Computed values

Crystal, Symmetry, Functional, Result
TmPdIn, P-62m, r2SCAN, unscreened plasma energy ħω_pl 4.0 eV; root-mean-square Fermi velocity 0.41 ×10⁶ m/s; logarithmic average phonon frequency ω_log 9.3 meV; λ-weighted rms phonon frequency √⟨ω²⟩ 11 meV; Eliashberg function moment 2∫ω α²F(ω) dω 77 meV²; energy below which phonons contribute 50% of the EPC constant λ 9.9 meV
rhombohedral Co₃Sc₂V, R-3m, r2SCAN, unscreened plasma energy ħω_pl 4.3 eV; root-mean-square Fermi velocity 0.38 ×10⁶ m/s; logarithmic average phonon frequency ω_log 23 meV; λ-weighted rms phonon frequency √⟨ω²⟩ 26 meV; Eliashberg function moment 2∫ω α²F(ω) dω 200 meV²; energy below which phonons contribute 50% of the EPC constant λ 25 meV
SrPtSi3, I4mm, r2SCAN, ωp (E ∥ a) 5.1 eV; c-axis plasma frequency 4.1 eV
tetragonal Ag₂IrMg₂, I4/mmm, PBEsol + spin-orbit coupling, unscreened plasma energy ħω_pl 5.7 eV; root-mean-square Fermi velocity 0.83 ×10⁶ m/s; logarithmic average phonon frequency ω_log 10 meV; λ-weighted rms phonon frequency √⟨ω²⟩ 16 meV; Eliashberg function moment 2∫ω α²F(ω) dω 59 meV²; energy below which phonons contribute 50% of the EPC constant λ 10 meV
antiperovskite CSnY₃, -, r2SCAN, unscreened plasma energy ħω_pl 3.1 eV; root-mean-square Fermi velocity 0.45 ×10⁶ m/s; spin-summed density of states at the Fermi energy 0.44 per eV per atom; EPC constant λ 0.27; λtr 0.30; phonon energy at 50% of the integrated transport EPC strength λtr 17 meV
tetragonal BaCu₂Sb₂, P4/nmm, r2SCAN, ωp (E ∥ a) 5.3 eV; c-axis plasma frequency 2.4 eV
tetragonal B₂Rh₅Sc₂Zn, P4/mbm, r2SCAN, ωp (E ∥ a) 2.8 eV; c-axis plasma frequency 3.9 eV
tetragonal DyIr₂Si₂, I4/mmm, r2SCAN, unscreened plasma energy ħω_pl 4.5 eV; root-mean-square Fermi velocity 0.57 ×10⁶ m/s; spin-summed density of states at the Fermi energy 0.40 per eV per atom; EPC constant λ 0.35; λtr 0.36; phonon energy at 50% of the integrated transport EPC strength λtr 13 meV
tetragonal AgAu₂Cu, P4/mmm, PBEsol + spin-orbit coupling, unscreened plasma energy ħω_pl 7.7 eV; root-mean-square Fermi velocity 1.09 ×10⁶ m/s; spin-summed density of states at the Fermi energy 0.30 per eV per atom; EPC constant λ 0.18; λtr 0.17; phonon energy at 50% of the integrated transport EPC strength λtr 10 meV
hexagonal PtSnY, P-62m, r2SCAN, unscreened plasma energy ħω_pl 2.9 eV; root-mean-square Fermi velocity 0.49 ×10⁶ m/s; logarithmic average phonon frequency ω_log 11 meV; λ-weighted rms phonon frequency √⟨ω²⟩ 13 meV; Eliashberg function moment 2∫ω α²F(ω) dω 34 meV²; energy below which phonons contribute 50% of the EPC constant λ 10 meV
tetragonal AsHgPd₅, P4/mmm, r2SCAN, unscreened plasma energy ħω_pl 5.1 eV; root-mean-square Fermi velocity 0.67 ×10⁶ m/s; logarithmic average phonon frequency ω_log 12 meV; λ-weighted rms phonon frequency √⟨ω²⟩ 15 meV; Eliashberg function moment 2∫ω α²F(ω) dω 45 meV²; energy below which phonons contribute 50% of the EPC constant λ 13 meV
Mg3PdAg2, P4/mmm, r2SCAN, unscreened plasma energy ħω_pl 7.9 eV; root-mean-square Fermi velocity 1.17 ×10⁶ m/s; spin-summed density of states at the Fermi energy 0.30 per eV per atom; EPC constant λ 0.23; λtr 0.24; phonon energy at 50% of the integrated transport EPC strength λtr 10 meV